Compound, Symmetry, System, Functional, Result
rutile GeO2, P42/mnm, "Zn substituting for Ge, 1 in 16", r²SCAN, "cell length a 4.435 angstrom; unit-cell edge length c 2.872 angstrom; doped-site bond distance d_avg, averaged over the 6 nearest neighbours 1.982 angstrom; relative change in mean atomic volume 1.198 %"
β-H3Fe2O3Cl, -, -, r²SCAN, cell length a 6.935 angstrom; unit-cell edge length c 14.40 angstrom